Calculated properties

We ran r²SCAN on a gallium atom occupying a tin lattice site in ordered Sn0.25Si0.25Ge0.5 [R3m] (1 in 7) (remark: doubtful: it includes the strain energy of another functional's geometry) and found that its substitution energy is -0.2 eV.
When a zinc atom occupying an indium lattice site in BiIn [P4/nmm] (1 in 16) is calculated with SevenNet-l3i5 (machine-learned potential), the substitution energy is 0.3 eV.
We ran PET-MAD-S 1.6 (machine-learned potential) on Sb substituting for Zn in ZnSiAs2 [R3m] (1 in 7) and found that its substitution energy is 2.6 eV.
When an arsenic atom occupying a sulfur lattice site in 2H-TaS2 (1 in 16) is calculated with rev-vdW-DF2 (remark: doubtful: it includes the strain energy of another functional's geometry), the substitution energy is 2.5 eV.